Q: What does rMS-RPBEl give for NiPtGe4 (P21212)?
A: The D(E) averaged from about 0.4 eV below to about 0.4 eV above EF is 0.368 states/eV per atom.

Q: What does PBEsol give for FeSi5 (I4/mcm)?
A: The D(E) averaged from about 0.4 eV below to about 0.4 eV above EF is 0.495 states/eV per atom.

Q: What does HSEsol give for Y4CoNi3Ga8 (Cm)?
A: The D(E) averaged from about 0.4 eV below to about 0.4 eV above EF is 0.399 states/eV per atom.

Task: estimate the PBEsol result for Zr6Co4Si3Ge3 (Amm2).
Answer: D(E) averaged from about 0.4 eV below to about 0.4 eV above EF 0.793 states/eV per atom

Q: What does MS-B86bl give for Co2Ga2S5 (P63/mmc)?
A: The D(E) averaged from about 0.4 eV below to about 0.4 eV above EF is 0.222 states/eV per atom, the spin polarization ratio near the Fermi energy is 85.84 % and the largest on-site spin moment is 1.062 μB.

Task: estimate the LDA result for Ni3Pt5Si4 (I-42m) (I-42m order with 42% unlike pairs).
Answer: D(E) averaged from about 0.4 eV below to about 0.4 eV above EF 0.409 states/eV per atom

Task: estimate the MS-PBEl result for NbMo15 (Pm-3m).
Answer: D(E) averaged from about 0.4 eV below to about 0.4 eV above EF 0.580 states/eV per atom

Task: estimate the r2SCAN result for PtPdSi (Pnma).
Answer: D(E) averaged from about 0.4 eV below to about 0.4 eV above EF 0.174 states/eV per atom

Q: What does optB88-vdW give for LaFe2Ga (P63/mmc) (spins ferromagnetic)?
A: The D(E) averaged from about 0.4 eV below to about 0.4 eV above EF is 0.977 states/eV per atom, the spin polarization ratio near the Fermi energy is -2.36 % and the largest on-site spin moment is 1.051 μB.

Q: What does PBEsol give for NbWMn4 (P-3m1)?
A: The D(E) averaged from about 0.4 eV below to about 0.4 eV above EF is 1.369 states/eV per atom, the G_VRH is 101.5 GPa, the isotropic Young's modulus in the Voigt–Reuss–Hill (VRH) scheme is 273.1 GPa, the elastic stiffness c11 is 436.3 GPa, the elastic stiffness c12 is 239.5 GPa and the elastic stiffness c13 is 210.5 GPa.

Q: What does r2SCAN give for Sc6Cu2Ga3Sn (I4mm)?
A: The D(E) averaged from about 0.4 eV below to about 0.4 eV above EF is 0.643 states/eV per atom.

Task: estimate the WC result for MnTiVSe4 (Cm) (spins up-up-down-down).
Answer: D(E) averaged from about 0.4 eV below to about 0.4 eV above EF 0.690 states/eV per atom, largest on-site spin moment 3.430 μB and E − E(FM start) -10.25 meV per Mn atom

Q: What does r2SCAN give for Pd2AuMg (P42/mmc) (on the lattice of Pd2AuTl)?
A: The D(E) averaged from about 0.4 eV below to about 0.4 eV above EF is 0.295 states/eV per atom.

Q: What does MS0 give for Zr3NbAl2C2 (P-3m1) (P-3m1 order with 17% unlike pairs)?
A: The D(E) averaged from about 0.4 eV below to about 0.4 eV above EF is 0.348 states/eV per atom.

Task: estimate the r2SCAN result for Pd3Pt3Ge8 (P2/m) (P2/m order with 0% unlike pairs).
Answer: D(E) averaged from about 0.4 eV below to about 0.4 eV above EF 0.337 states/eV per atom and total energy minus that of the P2/m configuration in which 100% of pairs are unlike 5.177 meV/atom

Q: What does TM give for TaMnPtRh (I-4m2)?
A: The D(E) averaged from about 0.4 eV below to about 0.4 eV above EF is 0.691 states/eV per atom and the largest on-site spin moment is 2.942 μB.

Q: What does rev-vdW-DF2 give for Ta2Mo2S7Te (P3m1) (-0.5% uniaxial strain along [1-100])?
A: The D(E) averaged from about 0.4 eV below to about 0.4 eV above EF is 0.373 states/eV per atom, the E(ε) − E(0) is 0.283 meV/atom and the uniaxial stress (+ tensile, − compressive) is -0.875 GPa.

Task: estimate the r2SCAN result for Co3Au3Sn2 (Pm) (-2% uniaxial strain along [010]).
Answer: D(E) averaged from about 0.4 eV below to about 0.4 eV above EF 0.564 states/eV per atom and largest on-site spin moment 1.703 μB

Q: What does r2SCAN give for V8CrMo3 (C2/m)?
A: The D(E) averaged from about 0.4 eV below to about 0.4 eV above EF is 1.126 states/eV per atom.

Task: estimate the r2SCAN result for Ti2Ni2SiGe (P21/m) (at 8 GPa) (remark: doubtful: the average over energy may be far from the value at the Fermi level itself, and can even change the other way).
Answer: D(E) averaged from about 0.4 eV below to about 0.4 eV above EF 0.449 states/eV per atom

Task: estimate the r2SCAN result for MgNiGaO4 (Imma).
Answer: D(E) averaged from about 0.4 eV below to about 0.4 eV above EF 0.135 states/eV per atom and spin polarization ratio near the Fermi energy 99.48 %

Task: estimate the PBEsol result for WNi5PtCu5 (Cm) (at 5 GPa).
Answer: D(E) averaged from about 0.4 eV below to about 0.4 eV above EF 0.599 states/eV per atom

Task: estimate the PBEsol result for MgZnCu2N (P4/mmm).
Answer: D(E) averaged from about 0.4 eV below to about 0.4 eV above EF 0.338 states/eV per atom

Task: estimate the rev-vdW-DF2 result for Ba3Sr2CaPd3Ag3 (C2) (+2% biaxial strain in the (100) plane, other dimensions held).
Answer: D(E) averaged from about 0.4 eV below to about 0.4 eV above EF 0.512 states/eV per atom